Formula, Space group, Case, Theory, Density of electronic states g(E) within roughly 0.2 eV on either side of the Fermi level [states/eV per atom], Mean Fermi speed [10⁵ m/s]
tetragonal YZr2Au, P4mm, at the lattice parameters of YZr2Ni, SCAN, 0.999, 2.415